Simulation summary

When the (110) facet of cubic CoRuMgGe (F-43m) (10.4 Å thick film) is calculated with PBEsol, the density of states within about 0.2 eV of the Fermi level is 1.006 states/eV per atom. We ran r2SCAN on Cu2GeS3 (Imm2) and found that its lattice constant a is 3.750 Å, its lattice constant b is 11.10 Å and its lattice constant c is 5.275 Å. We ran HSE06+D3 on a sheet of trigonal AlSCl (P3m1) (3L) and found that its calculated smallest direct gap is 2.141 eV. We ran HSE06 on the neutral point defect V_Te (3-fold site) in monoclinic ZrLaTe3 (C2/m) (supercell of 30 atoms) and found that its density of states within about 0.4 eV of the Fermi level is 0.456 states/eV per atom.